Simulation summary

According to HSE06 on r²SCAN geometries, a Zn atom (neighbours O at 1.94, 1.95, 1.96 and 2.07 Å; nearest metal Ga at 2.63 Å; 4.95 Å from the defect) at an O vacancy holding one H (charge 0; as H on metal; the missing O was bonded to 2 In and 1 Ga; nearest metals Ga at 2.0 Å, In at 2.3 Å, In at 2.9 Å, Ga at 3.0 Å and In at 3.5 Å) in underdense amorphous InGaZnO₄ of density 5.24 g/cm³ (remark: not checked against measurements; a learned potential made the glass; it may ionize in a larger cell; the isotropic part lacks core polarization; this form is never the stable one in HSE06) has a Fermi contact term a_iso for ⁶⁷Zn of 27.9 MHz, a ⁶⁷Zn HFC tensor principal value of least magnitude of 24.5 MHz, a ⁶⁷Zn HFC tensor principal value of intermediate magnitude of 26.7 MHz and a ⁶⁷Zn hyperfine principal value (largest in magnitude) of 32.4 MHz. According to r2SCAN, a Zn atom (neighbours O at 1.90, 2.00, 2.02 and 2.09 Å; nearest metal Zn at 2.80 Å; 4.15 Å from the defect) at an O vacancy holding two H (charge +1; as H2; the missing O was bonded to 2 Ga and 2 Zn; nearest metals Ga at 2.2 Å, Ga at 2.3 Å, Zn at 2.3 Å, Zn at 2.4 Å and Zn at 3.4 Å) in amorphous gallium zinc oxide with an atomic Ga:Zn ratio of 2:1 (remark: not checked against measurements; a learned potential made the glass; the isotropic part lacks core polarization; this form is never the stable one in HSE06) has a Fermi contact term a_iso for ⁶⁷Zn of 11.5 MHz, a ⁶⁷Zn HFC tensor principal value of least magnitude of 11.1 MHz, a ⁶⁷Zn HFC tensor principal value of intermediate magnitude of 11.3 MHz and a ⁶⁷Zn hyperfine principal value (largest in magnitude) of 12.2 MHz. According to LAK on r²SCAN geometries, a Zn atom (neighbours O at 1.93, 2.07 and 2.17 Å; H at 1.59 Å; nearest metal Ga at 2.72 Å; 1.59 Å from the defect) at an O vacancy with one H 2.3 Å away (charge 0; as H on metal; the missing O was bonded to 1 Ga and 2 Zn; the metals nearest to the vacant site are Ga at 1.7 Å, Zn at 1.8 Å, Zn at 2.2 Å, Zn at 2.6 Å and Ga at 3.2 Å) in a-In–Ga–Zn–O with cation ratio In:Ga:Zn = 1:3:6 (remark: not checked against measurements; a learned potential made the glass; the isotropic part lacks core polarization; this form is never the stable one in HSE06) has a Fermi contact term a_iso for ⁶⁷Zn of -34.4 MHz, a ⁶⁷Zn HFC tensor principal value of least magnitude of -23.2 MHz, a ⁶⁷Zn HFC tensor principal value of intermediate magnitude of -36.3 MHz and a ⁶⁷Zn hyperfine principal value (largest in magnitude) of -43.6 MHz.